Computed values

Ca2Mn3O8 (#12)
functional: r2SCAN+U
closest Mn–O contact distance: 1.86 Å
closest Ca–O contact distance: 2.26 Å

soda niter (NaNO3)
functional: r²SCAN
closest N–O contact distance: 1.25 Å
closest Na–O contact distance: 2.38 Å

Ag2CuVTe4 (#111)
functional: r2SCAN+rVV10
closest Cu–Te contact distance: 2.52 Å
closest V–Te contact distance: 2.60 Å
closest Ag–Te contact distance: 2.71 Å

Sr2ScCrAsO3 (P4/nmm)
functional: r²SCAN
closest Sc–O contact distance: 1.98 Å
closest Sr–O contact distance: 2.40 Å
closest Cr–As contact distance: 2.55 Å

BaSrGa4O8 (#44)
functional: r²SCAN
closest Ga–O contact distance: 1.84 Å
closest Sr–O contact distance: 2.53 Å
closest Ba–O contact distance: 2.78 Å

Sr2YNbO6 (#201)
functional: r²SCAN
closest Nb–O contact distance: 1.99 Å
closest Y–O contact distance: 2.23 Å
closest Sr–O contact distance: 2.53 Å

LiNbO3-type MnTiO3
functional: r2SCAN+U
closest Ti–O contact distance: 1.87 Å
closest Mn–O contact distance: 2.12 Å

Mg3BN3 (P63/m)
functional: r²SCAN
closest B–N contact distance: 1.50 Å
closest Mg–N contact distance: 2.05 Å

Ge3(PO4)F3 (#1)
functional: r²SCAN
closest P–O contact distance: 1.53 Å
closest Ge–F contact distance: 1.80 Å
closest Ge–O contact distance: 1.87 Å

Ti3NbC4 (#65)
functional: r²SCAN
closest Ti–C contact distance: 2.17 Å
closest Nb–C contact distance: 2.20 Å

BaSrAl4O8 (#44)
functional: r²SCAN
closest Al–O contact distance: 1.75 Å
closest Sr–O contact distance: 2.55 Å
closest Ba–O contact distance: 2.80 Å

double perovskite Sr2NdTaO6
functional: r²SCAN
closest Ta–O contact distance: 2.00 Å
closest Nd–O contact distance: 2.34 Å
closest Sr–O contact distance: 2.50 Å

Ca2(CN2)F2 (#164)
functional: r²SCAN
closest C–N contact distance: 1.23 Å
closest Ca–F contact distance: 2.32 Å

HfSnO3 (#148)
functional: r2SCAN+rVV10
closest Hf–O contact distance: 2.08 Å
closest Sn–O contact distance: 2.15 Å

SrFeRuO6 (#149)
functional: r2SCAN+U
closest Fe–O contact distance: 1.85 Å
closest Ru–O contact distance: 1.93 Å
closest Sr–O contact distance: 2.51 Å

La2Ni5C3 (P4/mbm)
functional: r²SCAN
d_NN(C–C): 1.36 Å
closest Ni–C contact distance: 1.86 Å
closest La–C contact distance: 2.85 Å

KTi2F7 (#10)
functional: r2SCAN+U
closest Ti–F contact distance: 1.99 Å
closest K–F contact distance: 2.76 Å

PdSe6Br2 (#2)
functional: r2SCAN+rVV10
d_NN(Se–Se): 2.34 Å
closest Pd–Se contact distance: 2.42 Å
closest Pd–Br contact distance: 2.46 Å

AgGa5Te8 (#5)
functional: r2SCAN+rVV10
closest Ga–Te contact distance: 2.57 Å
closest Ag–Te contact distance: 2.73 Å

Mg2MnSe3 (#44)
functional: r2SCAN+rVV10
closest Mn–Se contact distance: 2.53 Å
closest Mg–Se contact distance: 2.56 Å

HfP2Se6 (#146)
functional: r2SCAN+rVV10
closest P–Se contact distance: 2.20 Å
closest Hf–Se contact distance: 2.67 Å

KGd(CO3)2 (#15)
functional: r²SCAN
closest C–O contact distance: 1.27 Å
closest Gd–O contact distance: 2.31 Å
closest K–O contact distance: 2.80 Å

SnV4O12 (#5)
functional: r²SCAN
closest V–O contact distance: 1.58 Å
closest Sn–O contact distance: 2.02 Å

Ag2SiP2 (#122)
functional: r²SCAN
closest Si–P contact distance: 2.25 Å
closest Ag–P contact distance: 2.51 Å

CIPS (CuInP2S6) (Cc)
functional: r2SCAN+rVV10
closest P–S contact distance: 2.02 Å
closest Cu–S contact distance: 2.21 Å
closest In–S contact distance: 2.57 Å

Cu2CdGeTe2Se2 (Fmm2)
functional: r2SCAN+rVV10
closest Cu–Se contact distance: 2.42 Å
closest Ge–Se contact distance: 2.43 Å
closest Cu–Te contact distance: 2.54 Å
closest Cd–Se contact distance: 2.69 Å

CrSnSbO6 (#102)
functional: r2SCAN+U
closest Cr–O contact distance: 1.99 Å
closest Sb–O contact distance: 1.99 Å
closest Sn–O contact distance: 2.05 Å

Ge2TeSe (#166)
functional: r²SCAN
closest Ge–Se contact distance: 2.84 Å
closest Ge–Te contact distance: 2.96 Å

BaSrGeO4 (#19)
functional: r²SCAN
closest Ge–O contact distance: 1.74 Å
closest Sr–O contact distance: 2.47 Å
closest Ba–O contact distance: 2.51 Å

Ba2CaTe3 (P-3m1)
functional: r2SCAN+rVV10
closest Ca–Te contact distance: 3.26 Å
closest Ba–Te contact distance: 3.47 Å

CsLi2(OH)3 (#11)
functional: r²SCAN
closest O–H contact distance: 0.96 Å
closest Li–O contact distance: 1.93 Å
closest Cs–O contact distance: 3.03 Å

tavorite LiFe(PO4)(OH)
functional: r2SCAN+U
closest H–O contact distance: 0.98 Å
closest P–O contact distance: 1.53 Å
closest Fe–O contact distance: 1.96 Å
closest Li–O contact distance: 1.98 Å